PBEsol run on Al₃Zr in amorphous form, melt-quenched (remark: a learned potential made the glass) finished: typical nearest-neighbour Zr–Zr separation = 3.31 Å, typical Zr-to-nearest-Al distance = 2.79 Å, typical nearest-neighbour Al–Al separation = 2.61 Å